Calculated properties

Q: What does PBEsol give for N2 Sc1 Zr1 in #123?
A: The shear modulus is 180 GPa and the Young's modulus is 434 GPa.

Q: What does r2SCAN give for As6 Ca5 Sn2 in #55?
A: The shear modulus is 17 GPa and the Young's modulus is 45 GPa.

Q: What does r2SCAN give for C2 In1 Nb4 in #63?
A: The shear modulus is 88 GPa and the Young's modulus is 232 GPa.

Q: What does r²SCAN+rVV10 give for C1 O2 Zr6 in #162?
A: The shear modulus is 69 GPa and the Young's modulus is 183 GPa.

Q: What does r2SCAN give for Au6 Si2 Y1 in #123?
A: The shear modulus is 24 GPa and the Young's modulus is 69 GPa.

Task: estimate the r2SCAN result for B1 Fe5 Ge2 in #140.
Answer: shear modulus 66 GPa and Young's modulus 170 GPa

Task: estimate the r2SCAN result for La1 Mg1 Si2 in #141.
Answer: shear modulus 58 GPa and Young's modulus 138 GPa

Q: What does PBEsol give for Al1 Bi1 O6 Te1 in #149?
A: The shear modulus is 73 GPa and the Young's modulus is 188 GPa.

Q: What does r2SCAN give for Ba24 O36 W1 Zr5 in #147?
A: The shear modulus is 33 GPa and the Young's modulus is 88 GPa.

Q: What does r2SCAN give for C4 Nb1 Zr3 in #166?
A: The shear modulus is 187 GPa and the Young's modulus is 449 GPa.

Task: estimate the r2SCAN result for Ag4 Se5 Te1 in #87.
Answer: shear modulus 22 GPa and Young's modulus 61 GPa

Q: What does r²SCAN+rVV10 give for Co2 Cr1 Ti3 in #164?
A: The shear modulus is 62 GPa and the Young's modulus is 158 GPa.

Q: What does r²SCAN+rVV10 give for AgCdGaS3 in Cm?
A: The shear modulus is 16 GPa and the Young's modulus is 45 GPa.

Q: What does r2SCAN give for Ti3NbIn2N2 in P3m1?
A: The shear modulus is 87 GPa and the Young's modulus is 220 GPa.

Task: estimate the r2SCAN result for ScPd5Te in P4/mmm.
Answer: shear modulus 43 GPa and Young's modulus 116 GPa

Task: estimate the r2SCAN result for Ca1 Ga3 Zn1 in #107.
Answer: shear modulus 41 GPa and Young's modulus 102 GPa